Calculated properties

a-InGaZnO4 (cooling rate 3 K/ps), O atom (bonded to 1 In, 1 Ga and 1 Zn; 3.11 Å from the defect) at interstitial H (charge +1; as a hydroxyl; nearest metals Zn at 2.4 Å, In at 2.6 Å, In at 2.7 Å, Zn at 2.9 Å and Zn at 3.0 Å) by r²SCAN (remark: not checked against measurements; a learned potential made the glass; without the cell's charged background, about 0.2 eV higher per unit of positive charge; with the core hole its sign may differ) -> initial-state O 1s core-level shift (CLS) from the mean O binding energy in the defect-free film -0.75 eV, initial-state contribution to the O 1s binding energy shift, referenced to the same atom with no defect present -0.09 eV